Simulation summary

Formula & Space group & System & Functional & Result \\
\hline
YCo₂P₂ & P-3m1, no. 164 & Bi substitutional on P, 1 in every 12 substituted & BEEF-vdW & density of states within about 0.4 eV of the Fermi level 0.698 states/eV per atom \\
HgZn₅S₄Se₂ & P1, no. 1 & neutral S monovacancy (site 4 of 4), 24 atoms per supercell, pure elements as reference & MACE-MPA-0 (machine-learned potential) & formation energy 1.97 eV \\
In₂TiO₅ & Cmcm, no. 63 & neutral In monovacancy, 48 atoms per supercell, pure elements as reference & PBEsol & formation energy 8.45 eV \\
LaTaO₄ & C2/c, no. 15 & - & r²SCAN & mean distance from La to its 8 nearest neighbours 2.509 Å \\